| Compound | Symmetry | Theory | Remark | Result | expt. |
|---|---|---|---|---|---|
| Rb2Cu2Mn2TeS3 | C2 | PET-OMat-S (machine-learned potential) | not the ground state | VRH shear modulus G 11.49 GPa; VRH Young's modulus 30.11 GPa; highest Gamma-point phonon wavenumber of the calculated cell 269.3 cm⁻¹; mixing energy relative to RbCuMnTe2 and RbCuMnS2 in the I-4m2 structure 14.70 meV/atom; Poisson's ratio (Hill) 0.310; longitudinal wave velocity of the polycrystalline aggregate 3.113 km s⁻¹ | - |
| Pd2Pt4V | C2/m | SevenNet-0 (machine-learned potential) | - | VRH shear modulus G 45.93 GPa; VRH Young's modulus 128.4 GPa; Poisson's ratio (Hill) 0.398; longitudinal wave velocity of the polycrystalline aggregate 4.079 km s⁻¹; transverse elastic wave velocity in the polycrystal 1.679 km s⁻¹; Debye temperature derived from elastic moduli 228.3 K | - |
| Hf2La2O5Se2 | I4/mmm | MACE-MPA-0 (machine-learned potential) | - | VRH shear modulus G 49.27 GPa; VRH Young's modulus 126.7 GPa; elastic stiffness constant C11 197.1 GPa; elastic stiffness constant C12 72.31 GPa; elastic stiffness constant C13 60.68 GPa; elastic stiffness constant C33 128.5 GPa | - |
| Pd5Sc4Ca | P4/mmm | PET-MAD-S 1.6 (machine-learned potential) | - | VRH shear modulus G 34.79 GPa; VRH Young's modulus 91.97 GPa; elastic stiffness constant C11 130.9 GPa; elastic stiffness constant C12 65.76 GPa; elastic stiffness constant C13 60.01 GPa; elastic stiffness constant C33 141.1 GPa | - |
| W2RuSe4 | P-1 | PET-OMAD-S (machine-learned potential) | - | VRH shear modulus G 30.10 GPa; VRH Young's modulus 74.37 GPa; Poisson's ratio (Hill) 0.235; longitudinal wave velocity of the polycrystalline aggregate 3.134 km s⁻¹; transverse elastic wave velocity in the polycrystal 1.843 km s⁻¹; Debye temperature derived from elastic moduli 220.4 K | - |
| Mg2SeTe | P4/mmm | SevenNet-0 (machine-learned potential) | - | VRH shear modulus G 28.43 GPa; VRH Young's modulus 72.36 GPa; elastic stiffness constant C11 94.33 GPa; elastic stiffness constant C12 37.60 GPa; elastic stiffness constant C13 29.78 GPa; elastic stiffness constant C33 94.42 GPa | - |
| SrLi2O2 | P-3m1 | MACE-MPA-0 (machine-learned potential) | - | VRH shear modulus G 44.86 GPa; VRH Young's modulus 111.7 GPa; elastic stiffness constant C11 118.1 GPa; elastic stiffness constant C12 36.65 GPa; elastic stiffness constant C13 47.93 GPa; elastic stiffness constant C33 170.1 GPa | - |
| ScLiI4 | C2/m | DFT (LDA) | - | VRH shear modulus G 12.36 GPa; VRH Young's modulus 30.93 GPa; Poisson's ratio (Hill) 0.251 | - |
| Ba3RaTe4 | Pm-3m | PET-MAD-S 1.6 (machine-learned potential) | - | VRH shear modulus G 16.28 GPa; VRH Young's modulus 40.90 GPa; highest Gamma-point phonon wavenumber of the calculated cell 99.13 cm⁻¹; mixing energy relative to RaTe and BaTe in the Fm-3m structure -9.796 meV/atom; Poisson's ratio (Hill) 0.256; longitudinal wave velocity of the polycrystalline aggregate 3.050 km s⁻¹ | - |
| Co3RuNb2 | P6_3/mmc | PET-OMat-S (machine-learned potential) | - | VRH shear modulus G 86.51 GPa; VRH Young's modulus 229.3 GPa; elastic stiffness constant C11 360.1 GPa; elastic stiffness constant C12 137.7 GPa; elastic stiffness constant C13 163.5 GPa; elastic stiffness constant C33 319.0 GPa | - |
| Ti2SrBa2O7 | Cmmm | rigid-ion Morse (force field) | - | VRH shear modulus G 57.40 GPa; VRH Young's modulus 149.4 GPa; highest Gamma-point phonon wavenumber of the calculated cell 779.9 cm⁻¹; mixing energy relative to Sr3Ti2O7 and Ba3Ti2O7 in the I4/mmm structure 5.219 meV/atom; Poisson's ratio (Hill) 0.301; longitudinal wave velocity of the polycrystalline aggregate 5.964 km s⁻¹ | - |
| HgCd2O3 | Cc | SevenNet-0+D3(BJ) (machine-learned potential) | - | VRH shear modulus G 32.90 GPa; VRH Young's modulus 87.91 GPa; highest Gamma-point phonon wavenumber of the calculated cell 494.3 cm⁻¹; mixing energy relative to HgO and CdO in the C2/c structure 18.24 meV/atom; Poisson's ratio (Hill) 0.336; longitudinal wave velocity of the polycrystalline aggregate 3.790 km s⁻¹ | - |
| Cd3ZnRhY | R3m | SOGGA | - | VRH shear modulus G 49.60 GPa; VRH Young's modulus 128.8 GPa; highest Gamma-point phonon wavenumber of the calculated cell 285.7 cm⁻¹; mixing energy relative to YRhZn4 and YRhCd4 in the F-43m structure 28.28 meV/atom; Poisson's ratio (Hill) 0.299 | - |
| Be3Ba3As2PH3 | R3 | SevenNet-l3i5 (machine-learned potential) | - | VRH shear modulus G 28.51 GPa; VRH Young's modulus 73.99 GPa; highest Gamma-point phonon wavenumber of the calculated cell 1390 cm⁻¹; mixing energy relative to BaBePH and BaBeAsH in the P3m1 structure -0.978 meV/atom; Poisson's ratio (Hill) 0.298; longitudinal wave velocity of the polycrystalline aggregate 4.640 km s⁻¹ | - |
| Zn2Pt3Si | R-3m | DFT-r2SCAN | - | VRH shear modulus G 50.43 GPa; VRH Young's modulus 138.4 GPa; elastic stiffness constant C11 278.6 GPa; elastic stiffness constant C12 129.6 GPa; elastic stiffness constant C13 122.8 GPa; elastic stiffness constant C33 325.2 GPa | - |
| BaSr3Cu2 | C2/m | PET-OMat-S (machine-learned potential) | - | VRH shear modulus G 9.67 GPa; VRH Young's modulus 23.90 GPa; Poisson's ratio (Hill) 0.235; longitudinal wave velocity of the polycrystalline aggregate 2.739 km s⁻¹; transverse elastic wave velocity in the polycrystal 1.611 km s⁻¹; Debye temperature derived from elastic moduli 156.5 K | - |
| Cu10Ni5Co | Cmmm | EAM (force field) | - | VRH shear modulus G 66.63 GPa; VRH Young's modulus 170.5 GPa; highest Gamma-point phonon wavenumber of the calculated cell 295.8 cm⁻¹; mixing energy relative to Ni3Cu5 and Co3Cu5 in the Fmmm structure 0.229 meV/atom; Poisson's ratio (Hill) 0.279; longitudinal wave velocity of the polycrystalline aggregate 4.937 km s⁻¹ | - |
| Pd4CoFe5 | Pmmm | PET-OMat-S (machine-learned potential) | - | VRH shear modulus G 46.75 GPa; VRH Young's modulus 120.8 GPa; highest Gamma-point phonon wavenumber of the calculated cell 237.2 cm⁻¹; Poisson's ratio (Hill) 0.292; longitudinal wave velocity of the polycrystalline aggregate 4.087 km s⁻¹; transverse elastic wave velocity in the polycrystal 2.216 km s⁻¹ | - |
| CdZnCaTeO6 | R3 | SevenNet-0 (machine-learned potential) | - | VRH shear modulus G 47.55 GPa; VRH Young's modulus 126.3 GPa; elastic stiffness constant C11 202.2 GPa; elastic stiffness constant C12 111.6 GPa; elastic stiffness constant C13 80.35 GPa; elastic stiffness constant C33 165.0 GPa | - |
| GaZr3Hf3Sb2 | P-62m | PET-OMAD-S (machine-learned potential) | - | VRH shear modulus G 53.25 GPa; VRH Young's modulus 137.6 GPa; elastic stiffness constant C11 188.6 GPa; elastic stiffness constant C12 76.86 GPa; elastic stiffness constant C13 84.18 GPa; elastic stiffness constant C33 134.4 GPa | - |
| Fe5Ge | P-3m1 | DFT-r2SCAN | doubtful | VRH shear modulus G 50.54 GPa; VRH Young's modulus 137.7 GPa; elastic stiffness constant C11 281.9 GPa; elastic stiffness constant C12 126.0 GPa; elastic stiffness constant C13 80.63 GPa; elastic stiffness constant C33 358.8 GPa | - |
| Pd4Cu3Sn2 | C2/m | SevenNet-l3i5 (machine-learned potential) | - | VRH shear modulus G 28.41 GPa; VRH Young's modulus 79.45 GPa; Poisson's ratio (Hill) 0.399; longitudinal wave velocity of the polycrystalline aggregate 4.059 km s⁻¹; transverse elastic wave velocity in the polycrystal 1.667 km s⁻¹; Debye temperature derived from elastic moduli 225.7 K | - |
| Ga2PtY2 | C2/m | PET-OMAD-S (machine-learned potential) | - | VRH shear modulus G 31.80 GPa; VRH Young's modulus 84.96 GPa; Poisson's ratio (Hill) 0.336; longitudinal wave velocity of the polycrystalline aggregate 3.966 km s⁻¹; transverse elastic wave velocity in the polycrystal 1.971 km s⁻¹; Debye temperature derived from elastic moduli 239.5 K | - |
| Cu8Co | I4/mmm | EAM (force field) | - | VRH shear modulus G 50.91 GPa; VRH Young's modulus 135.6 GPa; elastic stiffness constant C11 222.6 GPa; elastic stiffness constant C12 63.11 GPa; elastic stiffness constant C13 116.8 GPa; elastic stiffness constant C33 169.0 GPa | - |
| ScLu2Rb3Po6 | C2/m | DFT-HSE06 | - | VRH shear modulus G 16.22 GPa; VRH Young's modulus 40.47 GPa; mixing energy relative to RbScPo2 and RbLuPo2 in the R-3m structure 2.037 meV/atom; Poisson's ratio (Hill) 0.248; longitudinal wave velocity of the polycrystalline aggregate 2.653 km s⁻¹; transverse elastic wave velocity in the polycrystal 1.536 km s⁻¹ | - |
| Rb2Cs3I5 | C2/m | PET-MAD-S 1.6 (machine-learned potential) | - | VRH shear modulus G 5.38 GPa; VRH Young's modulus 13.44 GPa; Poisson's ratio (Hill) 0.250; longitudinal wave velocity of the polycrystalline aggregate 2.112 km s⁻¹; transverse elastic wave velocity in the polycrystal 1.219 km s⁻¹; Debye temperature derived from elastic moduli 105.8 K | - |
| PbSr3Te4 | P4/mmm | PET-OMAD-S (machine-learned potential) | - | VRH shear modulus G 19.95 GPa; VRH Young's modulus 50.04 GPa; elastic stiffness constant C11 60.44 GPa; elastic stiffness constant C12 34.41 GPa; elastic stiffness constant C13 7.50 GPa; elastic stiffness constant C33 85.84 GPa | - |
| CsK2NaAu2As2 | Pm | SevenNet-l3i5 (machine-learned potential) | doubtful: it relaxed to a cell whose proportions differ from the given one's by over 8% | VRH shear modulus G 4.46 GPa; VRH Young's modulus 12.33 GPa; highest Gamma-point phonon wavenumber of the calculated cell 211.3 cm⁻¹; mixing energy relative to K3NaAu2As2 and Cs3NaAu2As2 in the Pm structure 10.68 meV/atom; Poisson's ratio (Hill) 0.383; longitudinal wave velocity of the polycrystalline aggregate 2.143 km s⁻¹ | - |
| rutile TiO2 | P42/mnm | SevenNet-l3i5 (machine-learned potential) | - | VRH shear modulus G 100.3 GPa; VRH Young's modulus 260.7 GPa; elastic stiffness constant C11 261.4 GPa; elastic stiffness constant C12 177.3 GPa; elastic stiffness constant C13 165.3 GPa; elastic stiffness constant C33 456.1 GPa | shear modulus 111.5 GPa (polycrystal, 298 K, density 4250 kg/m3, read from graph), Young's modulus 283 GPa (rutile, ceramic), C11 266 GPa (rutile, single crystal), C12 176.6 GPa (rutile), C13 147 GPa (rutile, single crystal), C33 480 GPa (rutile, 298 K) |
| ScGeTe | P4/nmm | PET-OMat-S (machine-learned potential) | - | VRH shear modulus G 46.67 GPa; VRH Young's modulus 112.5 GPa; elastic stiffness constant C11 127.8 GPa; elastic stiffness constant C12 45.33 GPa; elastic stiffness constant C13 33.70 GPa; elastic stiffness constant C33 99.12 GPa | - |
| ZnSnSrSb2 | Cmc2_1 | MACE-MPA-0 (machine-learned potential) | - | VRH shear modulus G 17.02 GPa; VRH Young's modulus 44.25 GPa; highest Gamma-point phonon wavenumber of the calculated cell 138.0 cm⁻¹; Poisson's ratio (Hill) 0.300; longitudinal wave velocity of the polycrystalline aggregate 3.227 km s⁻¹; transverse elastic wave velocity in the polycrystal 1.725 km s⁻¹ | - |
| B5N2P2As | I-4m2 | PET-OMAD-S (machine-learned potential) | - | VRH shear modulus G 147.3 GPa; VRH Young's modulus 354.6 GPa; elastic stiffness constant C11 377.0 GPa; elastic stiffness constant C12 69.21 GPa; elastic stiffness constant C13 131.5 GPa; elastic stiffness constant C33 383.0 GPa | - |